Calculated properties

ωB97M-V/SMD//B3LYP-D4 gives the third transition state in the aqueous cleavage of the Si-As bond of SiH2(OH)-AsH2 (a cluster model of arsenic-doped silicon) by HF with H3O⁺ (3 further explicit waters, etchant at 1 mol/L, its parts already together, associative path; at this point: H transfer) a Wiberg bond index of the Si–As bond to the leaving group of 0.71, an IAO charge on the central Si atom of 1.16 e and an IAO-derived partial atomic charge on the As being displaced of 0.41 e.